DFT results

HSE06 hybrid DFT predicts that TlP4F (P21/m) has a computed electronic band gap of 0.99 eV.